DFT results

Stillinger-Weber (force field) predicts that HgZn7S6Se2 (Cm, monoclinic) (remark: without LO-TO splitting) has a highest Γ-point phonon frequency of 460 cm⁻¹.

PET-OMat-S (machine-learned potential) gives Hf8N5 (P-4m2, tetragonal) (+3.6% uniaxial deformation along [001]) a strain energy E_s of 13.40 meV per atom and a uniaxial stress σ (positive in tension) of 8.219 GPa.

GGA-PBEsol predicts that Na2Ni2CS (P4mm, tetragonal) (+2% biaxial strain parallel to (001)) has a cell parameter a of 3.624 angstrom, a lattice parameter c of 7.910 angstrom, a ρ_calc of 3.315 g/cm^3, a nearest-neighbor distance averaged over all atoms of 2.298 angstrom, a shortest S–neighbor distance in the first coordination shell of 2.326 angstrom and a maximum distance from S to its first-shell neighbors of 2.326 angstrom.

LDA predicts that Pd2Au2In3Sn (Amm2, orthorhombic) (+1.2% uniaxial deformation along [001]) (remark: doubtful) has a strain energy E_s of 0.500 meV per atom.

r²SCAN gives Zr3Ge3N8 (R3) (+1% biaxial strain in the (0001) plane) an average electron effective mass of 2.13 m_0.

HSE03 gives Sc4AsN3 (Cm) a calculated direct band gap of 2.044 eV.

r²SCAN gives Ru2CoPtAl4 (P4/mmm, tetragonal) a cell parameter a of 2.986 angstrom, a lattice parameter c of 11.69 angstrom, a ρ_calc of 8.983 g/cm^3 and a nearest-neighbor distance averaged over all atoms of 2.542 angstrom.

r²SCAN predicts that rhombohedral CsGeBr3 (R3m, rhombohedral) has a hole effective mass (harmonic mean over directions) of 0.172 m_0.

PBE+D3(BJ) predicts that KCuH2O2 (C2) (at 5 GPa) (remark: doubtful) has a hole effective mass (harmonic mean over directions) of 3.604 m_0.

GGA-PBE gives SnSi5C6 (Cm, monoclinic) (+1.2% biaxial strain parallel to (001)) a calculated energy band gap of 1.05 eV.

GFN1-xTB (tight binding) gives ordered Sn0.25Ge0.375Si0.375 (Cm, monoclinic) (+1.2% uniaxial deformation along [100]) a strain energy E_s of 1.058 meV per atom and a uniaxial stress σ (positive in tension) of 1.131 GPa.

r²SCAN gives PdAuPb4 (I422, tetragonal) (-2.4% biaxial strain parallel to (001)) (remark: doubtful) a strain energy E_s of 6.458 meV per atom.